Calculated properties

BeGdRbSe3 (space group No. 63) by r²SCAN+rVV10 → nearest-neighbour Be–Se distance 2.22 angstrom, nearest-neighbour Gd–Se distance 2.83 angstrom, nearest-neighbour Rb–Se distance 3.44 angstrom
In4Sr4Ba5 (space group No. 87) by DFT (r2SCAN) → nearest-neighbour Ba–In distance 3.56 angstrom, nearest-neighbour Sr–In distance 3.59 angstrom
NbV2Te6 (space group C2/m) by r²SCAN+rVV10 → nearest-neighbour V–Te distance 2.68 angstrom, nearest-neighbour Nb–Te distance 2.79 angstrom
PaPb2Tl3S6 (space group No. 12) by r²SCAN+rVV10 → nearest-neighbour Pa–S distance 2.65 angstrom, nearest-neighbour Pb–S distance 2.94 angstrom, nearest-neighbour Tl–S distance 3.13 angstrom
PtCu2Si (space group No. 71) by DFT (r2SCAN) → shortest Cu–Cu bond length 2.52 angstrom, nearest-neighbour Pt–Si distance 2.52 angstrom
InZn11 (space group No. 141) by DFT (r2SCAN) → shortest Zn–Zn bond length 2.54 angstrom, nearest-neighbour Zn–In distance 3.25 angstrom
V4O5F7 (space group No. 1) by r²SCAN+U → nearest-neighbour V–O distance 1.63 angstrom, nearest-neighbour V–F distance 1.87 angstrom
CuLaF6 (space group No. 148) by DFT (r2SCAN) → nearest-neighbour Cu–F distance 1.88 angstrom, nearest-neighbour La–F distance 2.36 angstrom
Mn3V2Zr (space group No. 123) by DFT (r2SCAN) → nearest-neighbour V–Mn distance 2.56 angstrom, nearest-neighbour Zr–Mn distance 2.97 angstrom
Nb2Rb4OS10 (space group No. 29) by r²SCAN+rVV10 → nearest-neighbour Nb–O distance 1.76 angstrom, shortest S–S bond length 2.07 angstrom, nearest-neighbour Nb–S distance 2.25 angstrom, nearest-neighbour Rb–O distance 2.78 angstrom, nearest-neighbour Rb–S distance 3.18 angstrom
CoMg (space group No. 227) by DFT (r2SCAN) → shortest Co–Co bond length 2.42 angstrom, nearest-neighbour Mg–Co distance 2.80 angstrom
Ga5Zn6Ca3 (space group No. 59) by DFT (r2SCAN) → nearest-neighbour Zn–Ga distance 2.54 angstrom, shortest Zn–Zn bond length 2.56 angstrom, nearest-neighbour Ca–Ga distance 3.06 angstrom, nearest-neighbour Ca–Zn distance 3.09 angstrom
ScHfPdCu (space group F-43m) by DFT (r2SCAN) → nearest-neighbour Hf–Pd distance 2.83 angstrom, nearest-neighbour Sc–Cu distance 2.83 angstrom, nearest-neighbour Sc–Pd distance 2.83 angstrom
C3H7NO2 (space group Pna21) by r²SCAN+rVV10 → nearest-neighbour H–N distance 1.03 angstrom, nearest-neighbour C–H distance 1.09 angstrom, nearest-neighbour C–O distance 1.25 angstrom
Al2Am2SiO7 (space group P21) by DFT (r2SCAN) → nearest-neighbour Si–O distance 1.60 angstrom, nearest-neighbour Al–O distance 1.72 angstrom, nearest-neighbour Am–O distance 2.46 angstrom
Bi4Ba8O17 (space group No. 8) by DFT (r2SCAN) → nearest-neighbour Bi–O distance 2.05 angstrom, nearest-neighbour Ba–O distance 2.47 angstrom
Ir6Ru5Co (space group No. 71) by DFT (r2SCAN) → shortest Ru–Ru bond length 2.66 angstrom, nearest-neighbour Ru–Ir distance 2.67 angstrom, nearest-neighbour Co–Ir distance 2.68 angstrom, shortest Ir–Ir bond length 2.68 angstrom
AgAlSiSe4 (space group I-4) by r²SCAN+rVV10 → nearest-neighbour Si–Se distance 2.29 angstrom, nearest-neighbour Al–Se distance 2.40 angstrom, nearest-neighbour Ag–Se distance 2.63 angstrom
SnRuMg (space group No. 129) by DFT (r2SCAN) → nearest-neighbour Ru–Sn distance 2.67 angstrom, nearest-neighbour Mg–Ru distance 2.79 angstrom
GaCoAg2F7 weberite by r²SCAN+U → nearest-neighbour Ga–F distance 1.88 angstrom, nearest-neighbour Co–F distance 2.01 angstrom, nearest-neighbour Ag–F distance 2.37 angstrom
Ac2MgSnS6 (space group P21/c) by DFT (r2SCAN) → nearest-neighbour Sn–S distance 2.53 angstrom, nearest-neighbour Mg–S distance 2.54 angstrom, nearest-neighbour Ac–S distance 2.99 angstrom
SmCoH6 (space group R-3m) by DFT (r2SCAN) → nearest-neighbour Co–H distance 1.51 angstrom, nearest-neighbour Sm–H distance 2.42 angstrom
Mn2ZnCuBa2F14 (space group No. 15) by r²SCAN+U → nearest-neighbour Mn–F distance 1.83 angstrom, nearest-neighbour Cu–F distance 1.89 angstrom, nearest-neighbour Zn–F distance 2.04 angstrom, nearest-neighbour Ba–F distance 2.64 angstrom
C10H6OS2 (space group No. 19) by r²SCAN+rVV10 → nearest-neighbour C–H distance 1.08 angstrom, nearest-neighbour C–O distance 1.36 angstrom, shortest C–C bond length 1.37 angstrom, nearest-neighbour C–S distance 1.71 angstrom